Computed values

When ordered W0.5Mo0.5HfSe4 in #25 is calculated with PBE+D3(BJ), the mean nearest-neighbour (NN) distance of hafnium for a coordination number of 6 is 2.651 Å. We ran DFT (PBE) on ordered Hf1.5Zr1.5CN2 in #38 and found that its mean nearest-neighbour (NN) distance of hafnium for a coordination number of 6 is 2.297 Å. When ordered Hf0.5Zr0.25Ti0.25O2 in #3 is calculated with DFT (PBE), the mean nearest-neighbour (NN) distance of hafnium for a coordination number of 6 is 2.085 Å. When ordered CaHf0.5Zr0.5Te3 in #14 is calculated with DFT (PBEsol), the mean nearest-neighbour (NN) distance of hafnium for a coordination number of 6 is 2.856 Å and the mean nearest-neighbour (NN) distance of zirconium for a coordination number of 6 is 2.870 Å. We ran r²SCAN+D3(BJ) on HfZrCl8 in P2 and found that its mean nearest-neighbour (NN) distance of hafnium for a coordination number of 6 is 2.468 Å and its mean nearest-neighbour (NN) distance of zirconium for a coordination number of 6 is 2.498 Å. We ran r²SCAN+D3(BJ) on Hf3S2Se2Te2 in C2 and found that its mean nearest-neighbour (NN) distance of hafnium for a coordination number of 6 is 2.698 Å. When ordered Pb2Hf0.5Zr0.5SnO6 in #38 is calculated with DFT (PBE), the mean nearest-neighbour (NN) distance of hafnium for a coordination number of 6 is 2.092 Å. When ordered WHf0.5Ti0.5O4 in #47 is calculated with r2SCAN meta-GGA, the mean nearest-neighbour (NN) distance of hafnium for a coordination number of 6 is 2.057 Å. When Hf2ZrSn3N8 in #12 is calculated with DFT (PBEsol), the mean nearest-neighbour (NN) distance of hafnium for a coordination number of 6 is 2.176 Å and the mean nearest-neighbour (NN) distance of zirconium for a coordination number of 6 is 2.194 Å. When Sc2HfZrCo4In2 in Amm2 is calculated with DFT-LDA, the mean nearest-neighbour (NN) distance of hafnium for a coordination number of 6 is 2.602 Å. When HfSnGeSiO8 in #44 is calculated with DFT (PBEsol), the mean nearest-neighbour (NN) distance of hafnium for a coordination number of 6 is 2.052 Å. We ran r2SCAN meta-GGA on Hf2ZrTi2N5 in C2/m and found that its mean nearest-neighbour (NN) distance of hafnium for a coordination number of 6 is 2.221 Å.